Simulation summary

formula; space group; case; theory; remark; result
tetragonal SrTiO₃(001) (clean, SrO-terminated); -; "etch step *OH + *OH → *O + H2O(g) (H2O forming from OH and a neighbouring OH; once the site has reacted with 2 HF), simulation cell with a 1.21 nm² cross-section parallel to the surface"; r2SCAN+rVV10; the initial surface may have a lower form; "ZPE(TS) − ZPE(IS) -0.04 eV; ZPE correction to the reaction energy toward the non-interacting products -0.12 eV"
Li_i in amorphous WO₃; -; EF = Eg/2 above the VBM; HSE06 on r2SCAN geometries; "not checked against measurements; a learned potential made the glass"; minimum-energy charge state q 1 e
the reaction CCHC(C)CH(C)O* → CCHC(C)CHC* + O* on Ru(10-11); -; -; harmonic transition-state theory on RPBE//rev-vdW-DF2; -; "base-10 logarithm of the forward reaction rate constant in s⁻¹ at 200 °C 10.7; base-10 logarithm of the forward reaction rate constant in s⁻¹ at 300 °C 11.2; base-10 logarithm of the forward reaction rate constant in s⁻¹ at 400 °C 11.5; log10(k_rev/s⁻¹) at 300 °C, per site at unit coverages -4.2"
the aqueous oxidation of the Si-H bond of Si-H at a corner of a ten-atom cage cut from silicon and capped with H, as on a (111) face (a cluster model of silicon) by H2O2; -; 3 further explicit waters, etchant at 1 mol/L, an alternative to the lowest path found, one-step oxidation; LC-ωPBE-D3(BJ)/SMD//B3LYP-D4; this method missed its lab check; effective activation Gibbs energy at 25 °C (maximum rise above the lowest preceding minimum, reactants included) 196.9 kJ/mol
gas-phase ion-pair formation e⁻ + SiF4(thf) → SiF4⁻ + THF⁺ + e⁻; -; thf: tetrahydrofuran; PBE0-D3(BJ)//ωB97X-D3(BJ); not checked against measurements; thermochemical reaction threshold ΔE(0 K) 9.49 eV
amorphous In-Zn oxide (In:Zn = 2:1); -; "metal with a share of the trapped electrons at an O vacancy holding one H (charge -1; with two electrons trapped on metals)"; r2SCAN ΔSCF; "not checked against measurements; a learned potential made the glass; without the cell's charged background, about 0.2 eV higher per unit of positive charge; most sites may ionize in a larger cell; some sites aren't minima in HSE06; most sites include a lasting rearrangement of the glass; most sites are probably less stable than at charge +1"; "In 3d XPS binding-energy shift from the element's average in the defect-free film (mean over 4 In-occupied sites) -0.33 eV; lowest shift in In 3d core-electron binding energy (ΔCEBE) among 4 indium sites, measured from the indium mean in the defect-free film -0.43 eV; In 3d binding energy minus its mean over In atoms in the defect-free film, highest of 4 sites where the atom in question is In -0.20 eV"
amorphous Ga-Zn oxide (Ga:Zn = 1:2); -; "Ga atom (bonded to 4 O; 2.75 Å from the defect) at an O vacancy holding one H (charge -1; as H on metal; the missing O was bonded to 4 Zn; nearest metals Zn at 1.6 Å, Zn at 1.8 Å, Zn at 1.9 Å, Zn at 2.1 Å and Zn at 2.9 Å)"; HSE06 on r2SCAN geometries; "such values missed their lab check; a learned potential made the glass; it may ionize in a larger cell; metals trap two of the electrons, and in HSE06 such forms are almost never as stable as charge +1"; C_Q (e²qQ/h) of ⁷¹Ga 11.4 MHz
the gas-phase reaction Rh(iPr-amd)(C2H4)2 → Rh(iPr-amd)(C2H4) + C2H4; -; iPr-amd: N,N'-diisopropylacetamidinato; a collision-limit estimate on PBE0-D3(BJ); not checked against measurements; "common logarithm of an upper bound on the high-pressure-limit rate constant in s⁻¹ at 200 °C 2.8; common logarithm of an upper bound on the high-pressure-limit rate constant in s⁻¹ at 300 °C 5.7; common logarithm of an upper bound on the high-pressure-limit rate constant in s⁻¹ at 400 °C 7.6"
HfO2; Pca21; vacancy of Hf, net spin 0 μB at charge -2 and 1 μB at charge -3, in a metastable form at charge -2; HSE06; "a lower electronic state was found; one charge is never the lowest (negative U); the carrier changes its orbital on the way; one vibration describes it poorly; such barriers missed their lab check, and real ones can be far lower"; height of the crossing point above the initial-state minimum in the configuration coordinate diagram, hole capture at q = -3 0.15 eV
NO adsorbed on α-cristobalite SiO2(101) with 4.9 single silanols per nm²; -; coverage 0.61 per nm², intact; HSE06-D3//r2SCAN+rVV10; the same calculation in r2SCAN+rVV10 missed its lab check; adsorption energy E_ads (negative = exothermic) -0.19 eV
shorted thin-film capacitor of wurtzite-structured AlN(0001) with Si-terminated NiSi₂(111) as top and bottom electrodes; -; abrupt single-domain model, 8 cation planes across the film, NiSi₂ (Fm-3m fluorite) lattice-matched to the film by strain; r2SCAN+rVV10; "not checked against measurements; the electrode is strained by up to 5.8%; an electrode reconstructed"; out-of-plane E-field in the film (negative if depolarizing) 5.8 MV/cm
bare Ru(0001) surface versus a methylated amorphous SiO₂ surface used to model SiOCH, with 2.8 Si-CH₃ and 1.4 OH per nm²; -; "initial uptake of (1-ethyl-1,4-cyclohexadiene)(ethylbenzene)ruthenium after the inhibitor acetylacetone (enol) (100 Pa; a full layer wherever it stays), precursor pressure at the surface 10 Pa"; transition-state theory on optB88-vdW//r2SCAN+rVV10 (no better than guessing on published processes); "r2SCAN+rVV10 missed its lab check on sticking probabilities; first steps on ideal surfaces, not a film's selectivity; one patch of a glass that a learned potential made; the limits are for a further step that takes 1 s or no time; the slab may have a lower form; this approach missed its lab check on selectivity; uptake on Ru(0001) is rough; uptake on SiOCH may be too low"; "minimum log10 ratio of the uptake rate on Ru(0001) to that on SiOCH at 150 °C -11.9; minimum log10 ratio of the uptake rate on Ru(0001) to that on SiOCH at 250 °C -9.2; minimum log10 ratio of the uptake rate on Ru(0001) to that on SiOCH at 350 °C -7.3; upper limit of log10(R_Ru(0001)/R_SiOCH) for uptake at 150 °C -9.9; upper limit of log10(R_Ru(0001)/R_SiOCH) for uptake at 250 °C -5.0; upper limit of log10(R_Ru(0001)/R_SiOCH) for uptake at 350 °C -2.5"
gas-phase dissociative ionization e⁻ + Zr(NEtMe) → Zr + NEtMe⁺ (rearranged) + 2 e⁻; -; -; ωB97M-V//ωB97X-D3(BJ); "not checked against measurements; a ground state's spin is unsure; an atom's spin-orbit lowering may be too small"; thermochemical reaction threshold ΔE(0 K) 8.57 eV
cleavage of free ZrCl₃(OSiH₃)⁺ into ZrCl₃ and SiH₃O with the charge remaining on ZrCl₃; -; -; ωB97M-V//ωB97X-D3(BJ); not checked against measurements; dissociation energy D_0 2.66 eV
O-covered Ir(111) (0.25 ML, fcc sites, 2×2); -; C atom (bonded to O and 2 C) of intact adsorbed acetylacetone (enol), surface coverage 0.98 nm⁻²; PBEsol ΔSCF on r2SCAN+rVV10 geometries; "not checked against measurements; a bond of the surface opens"; core-level C 1s binding-energy shift (relative to C bonded to O and 2 C in gaseous Hacac, 1.25, 1.43 and 1.50 Å from its heavy neighbours, after adding the adsorbate-free surface's work function) -1.39 eV
diamond cubic silicon; -; Au–N defect pair (Au_Si–N_Si), charge 0, spin 1, about C3v symmetry, nucleus: Au with 3 Si at 2.41 Å, part of the defect and with the most spin; HSE06; "transition-metal guests' couplings missed their lab check; the ground state is unsure; the orbital term is left out, and may be large"; "smallest-magnitude principal value of the ¹⁹⁷Au hyperfine tensor -44.4 MHz; intermediate-magnitude principal value of the ¹⁹⁷Au hyperfine tensor -44.4 MHz; principal component of the ¹⁹⁷Au HFC tensor with the largest absolute value -77.6 MHz; core-polarization part of the isotropic ¹⁹⁷Au hyperfine coupling -4.97 MHz"
substitutional Sb on one Al site 5.4 Å below the Al-terminated Al₃Ti(110) surface; -; -; r2SCAN+rVV10 on rescaled rev-vdW-DF2 geometries; the same calculation in rev-vdW-DF2 missed its lab check on pure metals; substitution energy E_sub with SbH₃ gas minus 3/2 H₂ as the Sb reservoir and solid Al as the Al reservoir -1.06 eV
zinc-blende gallium phosphide; F4̄3m; Al–vacancy defect pair (Al_Ga–V_Ga), in the lowest-energy configuration along its migration path; PBEsol; "a rival form or path lies close; not checked against measurements"; "V_rel (q = -3, EF = VBM) -15.8 Å³; V_rel (q = -3, EF = CBM) -5.6 Å³"
zirconia; P4₂/nmc; interstitial Li (Liᵢ); HSE06; "a lower state may be missing; the host's gap may be too narrow; this method missed its lab check"; "(+1/0) thermodynamic transition level above the valence band edge 5.70 eV; (+1/0) thermodynamic transition level below the conduction band edge 0.04 eV"
reaction [Au(H₂O)₂]⁺ + C₆H₅N₃ ⇌ [Au(C₆H₅N₃)(H₂O)]⁺ + H₂O in aqueous solution; -; ligand, in any protonation state: benzotriazole; ωB97M-V/SMD//B3LYP-D4 with 12 explicit outer waters plus a DLPNO-CCSD(T) correction found without them; "the same calculation in ωB97M-V/SMD missed its lab check; the method's mean absolute error on like measurements is 2.3 log units"; binding constant expressed as log10 K at 25 °C 10.1
Si₃₂P₄O₇₄ supercell representing PSG with Si/P = 8; -; one NH3 molecule, limiting constriction of one cell, 8 Si/1 P/9 O ring, centered 1.62 Å from the closest atom of the pristine network, d_min(N–Si) = 1.88 Å; r2SCAN on r2SCAN+rVV10 geometries; "not checked against measurements; the glass is a bond-switching model; a lower path may be missing"; "permeation barrier (highest point on the lowest-barrier path through the glass, relative to the free gas) 0.60 eV; activation energy for diffusion, from the most stable site to the top of the easiest path through the glass 1.10 eV"
gaseous InH(NH2); -; name: amidohydridoindium; PBE0-D3(BJ)//ωB97X-D3(BJ); not checked against measurements; "vertical ionization potential 7.76 eV; vertical electron affinity (VEA) 0.99 eV"
amorphous phase of In-Ga-Zn-O with 1:3:6 cation stoichiometry; -; "O atom (bonded to 1 Ga and 2 Zn; 2.66 Å from the defect) at interstitial H (charge -1; as H on metal; nearest metals Zn at 1.7 Å, Zn at 1.7 Å, Ga at 2.6 Å, Zn at 2.7 Å and Ga at 3.0 Å)"; LAK on r2SCAN geometries; "such values missed their lab check; a learned potential made the glass; usually not the lowest form at this charge"; C_Q(¹⁷O) 4.63 MHz
amorphous In-Ga-O with In:Ga = 1:1; -; "O atom (bonded to 2 In and 1 Ga; 3.59 Å from the defect) at an O vacancy (charge +2; the missing O was bonded to 2 In and 1 Ga; nearest metals In at 2.1 Å, In at 2.7 Å, Ga at 3.0 Å, Ga at 3.1 Å and Ga at 3.2 Å)"; HSE06 on r2SCAN geometries; "such values missed their lab check; a learned potential made the glass; includes a lasting rearrangement of the glass"; C_Q(¹⁷O) 5.98 MHz